amorphous InGaZnO4 (a-InGaZnO4), Ga atom (bonded to 4 O; 3.70 Å from the defect) at an O vacancy holding one H (charge +1; as H on metal; the missing O was bonded to 2 In and 1 Ga; nearest metals Ga at 1.8 Å, In at 2.2 Å, In at 3.0 Å, Ga at 3.7 Å and Ga at 3.7 Å) / LAK on r2SCAN geometries (remark: such values missed their lab check; a learned potential made the glass) / ⁷¹Ga quadrupole coupling constant (C_Q): -14.6 MHz
amorphous In-Ga-Zn oxide (In:Ga:Zn = 1:3:6), Ga atom (neighbours O at 1.82, 1.89 and 1.90 Å; H at 1.55 Å; nearest metal Zn at 2.90 Å; 1.55 Å from the defect) at an O vacancy holding one H (charge +1; as H on metal; the missing O was bonded to 2 Ga and 1 Zn; nearest metals Ga at 1.8 Å, Zn at 2.3 Å, Ga at 2.3 Å, Zn at 3.1 Å and Ga at 3.1 Å) / HSE06 on r2SCAN geometries (remark: such values missed their lab check; a learned potential made the glass) / ⁷¹Ga quadrupole coupling constant (C_Q): -26.4 MHz / η (EFG): 0.37